formula, space group, case, functional, remark, result
amorphous Ga-Zn oxide (Ga:Zn = 1:5), -, "Zn atom (bonded to 4 O; 3.79 Å from the defect) at an O vacancy (charge 0; the missing O was bonded to 1 Ga and 2 Zn; nearest metals Ga at 1.6 Å, Zn at 1.6 Å, Zn at 1.7 Å, Zn at 3.2 Å and Ga at 3.3 Å)", r2SCAN meta-GGA, not checked against measurements; a learned potential made the glass; with the core hole its sign may differ, initial-state Zn 1s core-level binding energy shift relative to the Zn average in the defect-free film -0.64 eV; initial-state Zn 1s core-level binding energy shift relative to the same atom in the defect-free structure 0.07 eV
decomposition of surface-bound CH2CCHC to surface-bound CHCCHC and hydrogen adatom on Ru(0001), -, -, r2SCAN+rVV10//rev-vdW-DF2, the same calculation in rev-vdW-DF2 missed its lab check, forward activation barrier from the adsorbed reactant 0.40 eV
gas-phase reaction Si(CH3)3(N(C(CH3)(NCH(CH3)2))(CH(CH3)2)) → CH3CH(CH3)NC(CH3)NC(CH3)CH3 + SiH(CH3)3, -, -, r2SCAN-D4//PBE0-D3(BJ), the same calculation in ωB97M-V missed its lab check on main-group barriers, activation enthalpy of an individual reaction step at 298 K 207.9 kJ mol⁻¹
amorphous ternary oxide containing indium and gallium in a mole ratio of 3 to 1, -, "O atom (of a hydroxyl; neighbours In at 2.19 Å (which has 6 O), In at 2.29 Å (6 O), In at 2.33 Å (6 O); H at 0.992 Å; 0.99 Å from the defect) at interstitial H (charge +1; as a hydroxyl; nearest metals In at 2.7 Å, In at 2.8 Å, In at 2.8 Å, In at 3.0 Å and In at 3.0 Å)", LAK on r2SCAN geometries, such values missed their lab check; a learned potential made the glass; includes a lasting rearrangement of the glass, ¹⁷O NMR quadrupolar coupling parameter C_Q -4.96 MHz; EFG asymmetry parameter η 0.08
amorphous In-Ga-Zn-O (In:Ga:Zn = 10:1:1), -, "In atom (with a share of the trapped electrons; neighbours O at 2.12, 2.14, 2.15, 2.21 and 2.25 Å; nearest metal Zn at 3.18 Å; 2.26 Å from the defect) at an O vacancy (charge 0; the missing O was bonded to 4 In; nearest metals In at 1.7 Å, In at 2.3 Å, In at 2.6 Å, In at 2.7 Å and Ga at 3.4 Å)", r2SCAN ΔSCF, not checked against measurements; a learned potential made the glass; it may ionize in a larger cell, "E_B(In 3d) − ⟨E_B(In 3d, defect-free film)⟩ -0.39 eV"
α-cristobalite SiO2(101) surface with 4.9 OCH3/nm², -, "band of the rock of CH3 bonded to O (16 modes per cell), 1.6 nm² surface cell", rev-vdW-DF2, not checked against measurements, "infrared intensity I_⊥ (per cell, field perpendicular to the surface plane) 270 km/mol"
atomic Cl adsorbate on the Si-terminated PtSi(011) slab (axis setting b < a < c), -, -, RPBE//rev-vdW-DF2, the same calculation in rev-vdW-DF2 missed its lab check on binding energies, "harmonic ΔG_ads at 200 °C, 10 Pa -2.50 eV; harmonic ΔG_ads at 300 °C, 10 Pa -2.30 eV; harmonic ΔG_ads at 400 °C, 10 Pa -2.09 eV"
InAs (indium(III) arsenide), "F-43m, no. 216", under [110] uniaxial tensile stress, DFT (PBEsol), the same calculation in r2SCAN missed its lab check, "ideal tensile strength (ITS, first local maximum in true stress) 8.06 GPa"
O vacancy with added Cl near the amorphous Al2O3/amorphous In3GaZn2O8 interface, -, at a depth of 0.4 Å in amorphous Al2O3 from interface 1, HSE06 hybrid DFT, one site in one model; not checked against measurements, "binding energy of Cl relative to a free Cl atom (positive if bound), charge state +1 before and after binding 5.01 eV"
Zr2Ni7, "C2/m, no. 12", "relaxed using the r2SCAN functional, a the shortest axis and b the longest", r2SCAN + Boltzmann transport with a constant relaxation time, this method missed its lab check on Hall coefficients for a constant mean free path, directional mean of the ordinary Hall coefficient for ω_cτ ≪ 1 at 295 K (R_H < 0 for electrons) 2.32 ×10⁻¹⁰ m³/C
As + Sb system (two neutral atoms in free space), -, "lowest-lying state found, measured from the free-atom dissociation limit", scalar-relativistic MP2, not checked against measurements, interatomic potential at 1.4 Å 32.00 eV; interatomic potential at 1.5 Å 19.86 eV; interatomic potential at 1.6 Å 11.57 eV; interatomic potential at 1.8 Å 2.170 eV; interatomic potential at 2 Å -1.784 eV; interatomic potential at 2.2 Å -3.074 eV
Ir, Fm-3m, "free-standing 0.77 nm thick (100) film, 4 atomic layers, with 6.7 N atoms/nm² adsorbed in an ordered layer on the top face, 300 K, current along [001]", RPBE on rescaled r2SCAN geometries, not checked against measurements, width-normalised Sharvin conductance G_Sh/W 12.8 G₀/nm; ballistic Landauer conductance per cross-sectional area G/A 1.27 ×10¹⁵ S/m²; per-area ballistic conductance ratio (G/A)/(G/A)_bulk 0.634; σ/σ_bulk (same constant τ) 0.396; ballistic conductance normalized to the clean-film value in the same crystallographic direction 0.580
gaseous In(iPr)3, -, name: triisopropylindium, ωB97X-D3(BJ), -, indium–carbon distance (centre to ligand) 2.170 Å; smallest C–In–C valence angle 119 degrees; largest angle subtended at In by two C atoms 121 degrees
"bare WC(0001), ending in W", -, "etch step XeF2(g) → F (on 1 W) + XeF (on 3 W) (XeF2 breaking its Xe-F bond), 0.88 nm² supercell", r2SCAN+rVV10, not checked against measurements, reaction energy from the separated reactants to the product -3.18 eV
Si(100) 2×1 with both atoms of every dimer bearing one F, -, "etch step F2(g) → F (on a further Si) + F (on its neighbour Ge and a further Si), with the surface's Ge-Si parted (the first reaction of F2 near the Si-Ge back bond of (*Ge)(*Si)SiF2; once the site has reacted with 1 F2; Ge in place of one of the site's Si neighbours), 1.18 nm² supercell", rev-vdW-DF2//r2SCAN+rVV10, r2SCAN+rVV10 missed its lab check on barriers; another bond may react more easily; the saddle may be that of another motion, "forward activation barrier starting from the adsorbed reactant 0.03 eV; ΔE_TS (relative to the separated reactants) -0.08 eV; barrier height for the reverse reaction 5.43 eV; maximum energy climb along the reaction path, from any state to a later one 0.03 eV"
single Ru atom on freestanding 1H-WS2 monolayer with one S vacancy in the top S layer, -, transition-state structure for through-plane migration across the sheet, r2SCAN+rVV10, -, ΔE_def(sheet) 6.65 eV
RuAl (ruthenium monoaluminide), "Pm-3m, no. 221", "ledge along [011] on the (100) surface terminated by the Al layer, most stable PBEsol step-edge termination at mid-range chemical potentials (least coordinated atom: Al, CN 6), stoichiometric, without reconstruction, 1 layer high, derived from the (5 -1 1) vicinal face with 10.5 Å terraces, atom considered: Al with CN 6 at cutoff radius 3.09 Å", DFT (PBEsol), -, outward relaxation perpendicular to the vicinal surface relative to the bulk-terminated position -0.27 Å; mean bond strain with respect to the bulk crystal -1.6 %
"o-Hf0.25Zr0.75O2 (Pca2₁, polar) with 4.69% of O sites vacant and uncompensated", -, "fully relaxed (zero stress), one Zr24Hf8O61 SQS realization, single ferroelectric domain, Voigt axes 1 ∥ long lattice vector and 3 ∥ P counted from fluorite", HSE06 hybrid DFT, not checked against measurements, elastic stiffness coefficient c11 (Voigt notation) 356 GPa; elastic stiffness coefficient c22 (Voigt notation) 383 GPa; elastic stiffness coefficient c33 (Voigt notation) 351 GPa; elastic stiffness coefficient c23 (Voigt notation) 120 GPa; elastic stiffness coefficient c13 (Voigt notation) 102 GPa; elastic stiffness coefficient c12 (Voigt notation) 140 GPa
wurtzite AlN with B on 8.33% of the cation sites and Lu on 8.33% of the cation sites, -, "stress-free, one quasi-random Al40B4Lu4N48 cell, lowest unconstrained path found for polarization reversal in 48 formula units", HSE06 on r2SCAN+rVV10 geometries, not checked against measurements, switching barrier E_b 73.2 meV per formula unit
Al-doped tetragonal (P42/nmc) HfO2 with Al on 6.25% of cation sites and compensating vacancies on 1.56% of O sites, -, "film constrained in plane to the (001) net of the polar phase, biaxially strained by -2%, own lowest-energy orientation, alloy modeled by one Hf30Al2O63 SQS", r2SCAN+rVV10, "not checked against measurements; the tetragonal cell is distorted, and is tetragonal only on average", calculated energy band gap (counting any defect levels) 4.67 eV
gaseous SH, -, name: sulfanyl radical, PBE0-D3(BJ)//ωB97X-D3(BJ), not checked against measurements, IE_v 10.37 eV; adiabatic ionization energy 10.36 eV; VEA 2.19 eV; vertical detachment energy (VDE) of the anion 2.19 eV
gas-phase dissociation GaH2(SiMe3)⁺ → GaH(SiMe3)⁺ + H, -, -, ωB97M-V//ωB97X-D3(BJ), not checked against measurements, ΔE of dissociation at 0 K 1.14 eV
180° (010) wall between ferroelectric domains of Pca21 orthorhombic Hf0.5Zr0.5O2, -, "with the tetragonal pattern reversed and the polar layers shifted by half a cell, cations ordered in planes that alternate along c, at -3% biaxial strain across the polar axis", r2SCAN+rVV10, not checked against measurements, "σ_DW 248.6 mJ/m²; barrier for rigid one-step wall motion, O staying in its cation tetrahedron 353.5 mJ/m²; threshold electric field for barrierless motion of the entire domain wall at 0 K (O stays in its cation tetrahedron) 46 MV/cm; polarisation jump ΔP across the wall, oxygen not leaving its cation tetrahedron 127.5 μC/cm²; wall-normal expansion 5 pm"
polar orthorhombic (Pca21) HfO2 with In on 6.25% of the cation sites and Ta on 6.25% of the cation sites, -, "fully relaxed at zero stress, one Hf28In2Ta2O64 special quasirandom structure, uniform switching path that exchanges the polar and spacer layers", r2SCAN meta-GGA, the same calculation in r2SCAN+rVV10 missed its lab check; real films switch at far lower fields, "forward-switching intrinsic E_c, from the steepest gradient of the energy–polarization path 17.8 MV/cm; backward-switching intrinsic E_c, from the steepest gradient of the energy–polarization path 19.7 MV/cm"